Computed values

Crystal  Symmetry  Method  Elastic stiffness constant C11 [GPa]  Elastic stiffness constant C12 [GPa]  Elastic stiffness constant C13 [GPa]  Elastic stiffness constant C33 [GPa]  Elastic stiffness constant C44 [GPa]  Elastic stiffness constant C66 [GPa]
Al₆PtY  P4/mmm  DFT (r2SCAN)  171  48.3  74.9  151  63.0  46.9